r2SCANh predicts that RuTi4La5O18 [R3, #146] has a volume per atom of 12.4 Å^3/atom. r2SCAN+rVV10 predicts that ScFeGeSe5 [P21/m, #11] has a volume per atom of 24.3 Å^3/atom. r2SCANh predicts that Li2HgS2 [I4/mmm] has a volume per atom of 26.4 Å^3/atom. DFT (r2SCAN) gives Fe2Be15B2 [R-3m] a volume per atom of 7.6 Å^3/atom. DFT (r2SCAN) gives La3LuO6 [R-3] a volume per atom of 17.2 Å^3/atom. r2SCAN+rVV10 gives Ca3Sb2As4 [C2/m, #12] a volume per atom of 25.5 Å^3/atom. r2SCAN+U gives TiInF4 [Pnma, #62] a volume per atom of 16.3 Å^3/atom. DFT (r2SCAN) gives Zn3N2 [R-3m, #166] a volume per atom of 12.9 Å^3/atom.